Computed values

Q: What does ωB97M-V//ωB97X-D3(BJ) give for the gas-phase dissociation SnCl4(NHMe2)⁺ (in loosely held pieces) → SnCl4⁺ + HNMe2 (remark: not checked against measurements)?
A: The 0 K dissociation energy is 3.48 eV.

Q: What does ωB97M-V//ωB97X-D3(BJ) give for the gas-phase dissociation GaH2(OtBu)⁺ → GaH(OtBu)⁺ + H (remark: not checked against measurements)?
A: The 0 K dissociation energy is 1.06 eV.

Task: estimate the ωB97M-V//ωB97X-D3(BJ) result for the gas-phase reaction GeH₂FCl⁻ → GeH₂F⁻ + Cl (remark: not checked against measurements).
Answer: 0 K dissociation energy 2.77 eV

Q: What does ωB97M-V//ωB97X-D3(BJ) give for SiF₃(NiPr₂)⁺ → SiF₂(NiPr₂)⁺ + F (gas phase) (remark: not checked against measurements)?
A: The 0 K dissociation energy is 5.13 eV.

Q: What does ωB97M-V//ωB97X-D3(BJ) give for the gas-phase dissociation CClBr3⁺ (rearranged) → CBr3⁺ + Cl (remark: not checked against measurements; the ion is at best metastable)?
A: The 0 K dissociation energy is 0.61 eV.

Q: What does ωB97M-V//ωB97X-D3(BJ) give for the gas-phase dissociation CHCl=CHCl⁺ → CHClCH⁺ (rearranged) + Cl (parent molecule: (Z)-1,2-dichloroethylene) (remark: not checked against measurements; the ion is twisted about the double bond)?
A: The 0 K dissociation energy is 2.55 eV.

Task: estimate the ωB97M-V//ωB97X-D3(BJ) result for the gas-phase fragmentation [Ge(NH₂)₂]⁺ → [Ge(NH₂)]⁺ + NH₂ (remark: not checked against measurements).
Answer: 0 K dissociation energy 1.67 eV

Q: What does ωB97M-V//ωB97X-D3(BJ) give for the gas-phase dissociation MoF5(NHMe)⁻ → MoF4(NHMe) + F⁻ (remark: not checked against measurements)?
A: The 0 K dissociation energy is 3.38 eV.

Q: What does ωB97M-V//ωB97X-D3(BJ) give for the gas-phase dissociation Nb(vinyl)F4⁺ → NbF4 + C2H3⁺ (remark: not checked against measurements)?
A: The 0 K dissociation energy is 1.38 eV.

Task: estimate the ωB97M-V//ωB97X-D3(BJ) result for the gas-phase dissociation HfF4(NCMe)⁺ (rearranged) → HfF4⁺ + MeCN (NCMe: acetonitrile) (remark: not checked against measurements).
Answer: 0 K dissociation energy 3.72 eV

Task: estimate the ωB97M-V//ωB97X-D3(BJ) result for bond cleavage in isolated NbO(NH₂)₃⁻ giving NbO(NH₂)₂ + NH₂⁻ (remark: not checked against measurements).
Answer: 0 K dissociation energy 3.45 eV

Task: estimate the ωB97M-V//ωB97X-D3(BJ) result for the gas-phase dissociation InH2(NHtBu)⁻ → InH2⁻ + NHtBu (remark: not checked against measurements).
Answer: 0 K dissociation energy 2.06 eV

Q: What does ωB97M-V//ωB97X-D3(BJ) give for the gas-phase fragmentation [ReO₂(NH₂)]⁺ → [ReO₂]⁺ + NH₂ (remark: not checked against measurements; a ground state's spin is unsure)?
A: The 0 K dissociation energy is 4.98 eV.

Q: What does ωB97M-V//ωB97X-D3(BJ) give for the gas-phase dissociation ZrEt4⁺ (rearranged) → ZrEt3⁺ (rearranged) + C2H5 (remark: not checked against measurements)?
A: The 0 K dissociation energy is 0.68 eV.

Task: estimate the ωB97M-V//ωB97X-D3(BJ) result for the gas-phase dissociation HfEt(NMe2)2⁺ (rearranged) → HfEt(NMe2) + NMe2⁺ (remark: not checked against measurements; the spin-orbit correction may lower a closed shell slightly too much; a ground state's spin is unsure; the ion is taken intact, though it has a lower isomer).
Answer: 0 K dissociation energy 7.32 eV

Task: estimate the ωB97M-V//ωB97X-D3(BJ) result for the gas-phase dissociation Mg(NCO)2⁻ → Mg(NCO) + NCO⁻ (remark: not checked against measurements).
Answer: 0 K dissociation energy 2.43 eV

Q: What does ωB97M-V//ωB97X-D3(BJ) give for the gas-phase dissociation SiEt(OMe)3⁺ → SiEt(OMe)2⁺ + OCH3 (remark: not checked against measurements)?
A: The 0 K dissociation energy is 2.05 eV.

Q: What does ωB97M-V//ωB97X-D3(BJ) give for the gas-phase dissociation [(TaF5)2]⁻ → TaF5⁻ + TaF5 (remark: not checked against measurements)?
A: The 0 K dissociation energy is 2.06 eV.

Q: What does ωB97M-V//ωB97X-D3(BJ) give for gas-phase cleavage of Pt(CO)₃(PH₃)⁺ into Pt(CO)₂(PH₃) and CO with charge retention on CO (remark: not checked against measurements)?
A: The 0 K dissociation energy is 7.20 eV.

Q: What does ωB97M-V//ωB97X-D3(BJ) give for the Cl⁻ + NF₂ dissociation channel of the weakly bound gas-phase adduct NF₂Cl⁻ (remark: not checked against measurements)?
A: The 0 K dissociation energy is 0.18 eV.

Task: estimate the ωB97M-V//ωB97X-D3(BJ) result for the gas-phase dissociation BiPh3⁺ → BiPh2⁺ + Ph (remark: not checked against measurements).
Answer: 0 K dissociation energy 1.79 eV

Task: estimate the ωB97M-V//ωB97X-D3(BJ) result for the gas-phase dissociation TeH(OSiMe3)⁻ → Te(OSiMe3)⁻ + H (remark: not checked against measurements).
Answer: 0 K dissociation energy 1.62 eV

Q: What does ωB97M-V//ωB97X-D3(BJ) give for the gas-phase dissociation AlH2(NEtMe)⁺ → AlH(NEtMe)⁺ + H (remark: not checked against measurements)?
A: The 0 K dissociation energy is 1.83 eV.

Task: estimate the ωB97M-V//ωB97X-D3(BJ) result for the gas-phase dissociation SiMe(NH2)2⁻ → Si(NH2)2 + CH3⁻ (remark: not checked against measurements).
Answer: 0 K dissociation energy 2.30 eV

Q: What does ωB97M-V//ωB97X-D3(BJ) give for the gas-phase fragmentation of CHI⁺ to H⁺ and neutral CI (remark: not checked against measurements)?
A: The 0 K dissociation energy is 8.34 eV.

Task: estimate the ωB97M-V//ωB97X-D3(BJ) result for the gas-phase dissociation BF2(NH3)⁻ (in loosely held pieces) → BF(NH3) + F⁻ (remark: not checked against measurements; a ligand is only loosely held, with no true bond).
Answer: 0 K dissociation energy 2.87 eV

Task: estimate the ωB97M-V//ωB97X-D3(BJ) result for the gas-phase dissociation SbCl2(OMe)⁻ → SbCl2⁻ + OCH3 (remark: not checked against measurements; a ground state's spin is unsure).
Answer: 0 K dissociation energy 2.64 eV

Q: What does ωB97M-V//ωB97X-D3(BJ) give for the gas-phase dissociation As(SiMe3)Cl2⁺ → As(SiMe3)Cl⁺ (rearranged) + Cl (remark: not checked against measurements)?
A: The 0 K dissociation energy is 2.76 eV.

Q: What does ωB97M-V//ωB97X-D3(BJ) give for the gas-phase dissociation RuO2Br2⁻ → RuO2Br + Br⁻ (remark: not checked against measurements)?
A: The 0 K dissociation energy is 2.13 eV.

Task: estimate the ωB97M-V//ωB97X-D3(BJ) result for the gas-phase dissociation GaMePh⁺ → GaMe + Ph⁺ (remark: not checked against measurements).
Answer: 0 K dissociation energy 4.10 eV

Task: estimate the ωB97M-V//ωB97X-D3(BJ) result for the gas-phase dissociation CuCp(C2Me2)⁺ → CuCp⁺ + MeC≡CMe (C2Me2: 2-butyne) (remark: not checked against measurements).
Answer: 0 K dissociation energy 2.19 eV

Task: estimate the ωB97M-V//ωB97X-D3(BJ) result for the gas-phase dissociation AcOMe⁺ → CH3CO + OCH3⁺ (rearranged) (parent molecule: methyl acetate) (remark: not checked against measurements).
Answer: 0 K dissociation energy 1.32 eV